LaCo2SbAs (space group Fmm2) by hybrid DFT (HSE06) => theoretical VBM–CBM gap 0.0 eV
potassium cadmium chloride (K3Cd2Cl7) (space group I4/mmm) by r2SCAN+D3(BJ) (remark: without LO-TO splitting) => highest Γ-point phonon frequency 269 cm-1
osmium germanide (OsGe) (space group P213), constrained to the OsSi lattice by DFT (PBEsol) => theoretical VBM–CBM gap 0.4 eV
titanium tantalum indium carbide (Ti3TaIn2C2) (space group P3m1) by DFT (r2SCAN) => phonon resistivity ρ_ph perpendicular to c at T = 300 K 18.10 μΩ cm, ρ_ph(300 K) along c 58.02 μΩ cm, λ_e-ph 0.293, electron mean free path at 300 K 15.34 nm
KNaCdSn intermetallic (space group F-43m) by hybrid DFT (HSE06) => theoretical VBM–CBM gap 0.0 eV
La2Ge2Te (space group R-3m) by GAM => atomic volume 29 Å3/atom
dititanium nitride (space group Pnnm), constrained to the Hf2N lattice by SevenNet-0 (machine-learned potential) => frequency of the lowest Γ-point optical mode (negative values denote imaginary frequencies) 103.4 cm-1
MgZr2In intermetallic (space group Fmmm) by MACE-MPA-0 (machine-learned potential) => ω_max(Γ) of the simulation cell 246.3 cm-1
sodium lithium thallium iodide (Na2LiTlI4) (space group Cmmm) by hybrid DFT (HSE06) => theoretical VBM–CBM gap 3.6 eV
hafnium gallium germanide (Hf2GaGe3) (space group R-3m) by hybrid DFT (HSE06) (remark: doubtful: it includes the strain energy of another functional's geometry) => formation energy per atom 0.0 eV/atom
SrHg3Ga intermetallic (space group I4mm) by DFT (PBEsol) => mean density of states in a window of roughly ±0.2 eV centred on E_F 0.423 states/eV per atom
BiAsSeTe2 (space group P2/m) by rVV10 => G_H 19.74 GPa, Hill Young's modulus E_H 49.76 GPa, ω_max(Γ) of the simulation cell 175.2 cm-1, VRH Poisson's ratio 0.261